Simulation summary

r2SCAN meta-GGA gives LaAg8Sn3 [P3m1] an absorption cross section per unit volume of a small sphere in water from 400 to 700 nm of 14 μm²/μm³ and an absorption cross section per unit volume of a small sphere in water from 700 to 1350 nm of 2.9 μm²/μm³.
r2SCAN+rVV10 predicts that Pt2SnTe3 [P-3m1] has an absorption cross section per unit volume of a small sphere in water from 400 to 700 nm of 14 μm²/μm³ and an absorption cross section per unit volume of a small sphere in water from 700 to 1350 nm of 4.9 μm²/μm³.
r2SCAN meta-GGA gives Ba2PdZnAl6 [R-3m] an absorption cross section per unit volume of a small sphere in water from 400 to 700 nm of 12 μm²/μm³ and an absorption cross section per unit volume of a small sphere in water from 700 to 1350 nm of 5.2 μm²/μm³.
r2SCAN meta-GGA predicts that CaTaIr2Al [I-4m2] has an absorption cross section per unit volume of a small sphere in water from 400 to 700 nm of 15 μm²/μm³ and an absorption cross section per unit volume of a small sphere in water from 700 to 1350 nm of 7.2 μm²/μm³.
r2SCAN meta-GGA predicts that tetragonal Heusler Rh2MnSb has an absorption cross section per unit volume of a small sphere in water from 400 to 700 nm of 14 μm²/μm³ and an absorption cross section per unit volume of a small sphere in water from 700 to 1350 nm of 5.9 μm²/μm³.
r2SCAN meta-GGA predicts that Pd3CdH [Pm-3m] has an absorption cross section per unit volume of a small sphere in water from 400 to 700 nm of 19 μm²/μm³ and an absorption cross section per unit volume of a small sphere in water from 700 to 1350 nm of 6.8 μm²/μm³.
r2SCAN meta-GGA gives GdPd2In [Fm-3m] an absorption cross section per unit volume of a small sphere in water from 400 to 700 nm of 30 μm²/μm³ and an absorption cross section per unit volume of a small sphere in water from 700 to 1350 nm of 3.9 μm²/μm³.
r2SCAN meta-GGA predicts that TaNb3Zn8 [P3m1] has an absorption cross section per unit volume of a small sphere in water from 400 to 700 nm of 16 μm²/μm³ and an absorption cross section per unit volume of a small sphere in water from 700 to 1350 nm of 3.6 μm²/μm³.
r2SCAN meta-GGA gives Y6PdCu5 [Cmmm] an absorption cross section per unit volume of a small sphere in water from 400 to 700 nm of 31 μm²/μm³ and an absorption cross section per unit volume of a small sphere in water from 700 to 1350 nm of 6.3 μm²/μm³.
r2SCAN meta-GGA predicts that CrMnGa [I4mm] has an absorption cross section per unit volume of a small sphere in water from 400 to 700 nm of 14 μm²/μm³ and an absorption cross section per unit volume of a small sphere in water from 700 to 1350 nm of 4.6 μm²/μm³.
r2SCAN meta-GGA predicts that Y2Pt3 [C2/m] has an absorption cross section per unit volume of a small sphere in water from 400 to 700 nm of 14 μm²/μm³ and an absorption cross section per unit volume of a small sphere in water from 700 to 1350 nm of 6.6 μm²/μm³.
r2SCAN meta-GGA predicts that Ru3Pt5 [P4/mmm] has an absorption cross section per unit volume of a small sphere in water from 400 to 700 nm of 8.0 μm²/μm³ and an absorption cross section per unit volume of a small sphere in water from 700 to 1350 nm of 1.7 μm²/μm³.
r2SCAN meta-GGA gives LaPd6Sn4 [P-6m2] an absorption cross section per unit volume of a small sphere in water from 400 to 700 nm of 20 μm²/μm³ and an absorption cross section per unit volume of a small sphere in water from 700 to 1350 nm of 6.5 μm²/μm³.
r2SCAN meta-GGA predicts that Sc3Ni4Ge2Si2 [Immm] has an absorption cross section per unit volume of a small sphere in water from 400 to 700 nm of 13 μm²/μm³ and an absorption cross section per unit volume of a small sphere in water from 700 to 1350 nm of 4.6 μm²/μm³.
r2SCAN meta-GGA gives LaCu4P3 [P4/mmm] an absorption cross section per unit volume of a small sphere in water from 400 to 700 nm of 20 μm²/μm³ and an absorption cross section per unit volume of a small sphere in water from 700 to 1350 nm of 7.8 μm²/μm³.
r2SCAN+rVV10 predicts that La4RuCl5 [C2/m] has an absorption cross section per unit volume of a small sphere in water from 400 to 700 nm of 7.9 μm²/μm³ and an absorption cross section per unit volume of a small sphere in water from 700 to 1350 nm of 5.3 μm²/μm³.
r2SCAN meta-GGA predicts that Au2CuAl [Cm] has an absorption cross section per unit volume of a small sphere in water from 400 to 700 nm of 20 μm²/μm³ and an absorption cross section per unit volume of a small sphere in water from 700 to 1350 nm of 3.5 μm²/μm³.
r2SCAN meta-GGA gives Zr7Pt3 [P6_3mc] an absorption cross section per unit volume of a small sphere in water from 400 to 700 nm of 17 μm²/μm³ and an absorption cross section per unit volume of a small sphere in water from 700 to 1350 nm of 4.4 μm²/μm³.
r2SCAN meta-GGA predicts that TaNi4Ga3 [R-3m] has an absorption cross section per unit volume of a small sphere in water from 400 to 700 nm of 12 μm²/μm³ and an absorption cross section per unit volume of a small sphere in water from 700 to 1350 nm of 6.2 μm²/μm³.
r2SCAN meta-GGA predicts that YCu2Zn3 [P6/mmm] has an absorption cross section per unit volume of a small sphere in water from 400 to 700 nm of 27 μm²/μm³ and an absorption cross section per unit volume of a small sphere in water from 700 to 1350 nm of 4.0 μm²/μm³.
r2SCAN meta-GGA predicts that Fe2TiSi [P4/mmm] has an absorption cross section per unit volume of a small sphere in water from 400 to 700 nm of 6.2 μm²/μm³ and an absorption cross section per unit volume of a small sphere in water from 700 to 1350 nm of 2.1 μm²/μm³.
r2SCAN meta-GGA predicts that LaPdGa3 [Cmcm] has an absorption cross section per unit volume of a small sphere in water from 400 to 700 nm of 15 μm²/μm³ and an absorption cross section per unit volume of a small sphere in water from 700 to 1350 nm of 5.7 μm²/μm³.
r2SCAN meta-GGA predicts that Ta5AlSi2 [I4/mcm] has an absorption cross section per unit volume of a small sphere in water from 400 to 700 nm of 13 μm²/μm³ and an absorption cross section per unit volume of a small sphere in water from 700 to 1350 nm of 4.7 μm²/μm³.
r2SCAN meta-GGA predicts that Sr2Cu4SnAs3 [P-4m2] has an absorption cross section per unit volume of a small sphere in water from 400 to 700 nm of 16 μm²/μm³ and an absorption cross section per unit volume of a small sphere in water from 700 to 1350 nm of 8.4 μm²/μm³.
r2SCAN meta-GGA gives Ag5SF5 [C2/m] an absorption cross section per unit volume of a small sphere in water from 400 to 700 nm of 23 μm²/μm³ and an absorption cross section per unit volume of a small sphere in water from 700 to 1350 nm of 14 μm²/μm³.
r2SCAN meta-GGA predicts that BaPd3Al5 [Cmcm] has an absorption cross section per unit volume of a small sphere in water from 400 to 700 nm of 26 μm²/μm³ and an absorption cross section per unit volume of a small sphere in water from 700 to 1350 nm of 4.2 μm²/μm³.
r2SCAN meta-GGA predicts that SrCoSi2 [Cmcm] has an absorption cross section per unit volume of a small sphere in water from 400 to 700 nm of 19 μm²/μm³ and an absorption cross section per unit volume of a small sphere in water from 700 to 1350 nm of 8.1 μm²/μm³.
r2SCAN meta-GGA predicts that Y3Pt12Zn [P4/mmm] has an absorption cross section per unit volume of a small sphere in water from 400 to 700 nm of 9.2 μm²/μm³ and an absorption cross section per unit volume of a small sphere in water from 700 to 1350 nm of 5.7 μm²/μm³.
r2SCAN meta-GGA predicts that CaMgP [I4/mmm] has an absorption cross section per unit volume of a small sphere in water from 400 to 700 nm of 10 μm²/μm³ and an absorption cross section per unit volume of a small sphere in water from 700 to 1350 nm of 1.9 μm²/μm³.
r2SCAN meta-GGA predicts that CaRhAs2 [Pnma] has an absorption cross section per unit volume of a small sphere in water from 400 to 700 nm of 14 μm²/μm³ and an absorption cross section per unit volume of a small sphere in water from 700 to 1350 nm of 6.3 μm²/μm³.
r2SCAN meta-GGA predicts that Sc4Ru2ZnSn [R-3m] has an absorption cross section per unit volume of a small sphere in water from 400 to 700 nm of 13 μm²/μm³ and an absorption cross section per unit volume of a small sphere in water from 700 to 1350 nm of 7.4 μm²/μm³.
r2SCAN meta-GGA predicts that Ag5AuGa2 [Immm] has an absorption cross section per unit volume of a small sphere in water from 400 to 700 nm of 17 μm²/μm³ and an absorption cross section per unit volume of a small sphere in water from 700 to 1350 nm of 3.0 μm²/μm³.